Calculated properties

LiBa3NbO6 in No. 167 was studied in HSE, where its computed least direct gap equals 4.57 eV and its computed band gap with spin-orbit coupling equals 4.57 eV.
Within HSE, Mg3Ir2H12 in No. 8 is found to have a computed least direct gap of 4.51 eV, a computed band gap with spin-orbit coupling of 4.34 eV and a computed least direct gap with spin-orbit coupling of 4.43 eV.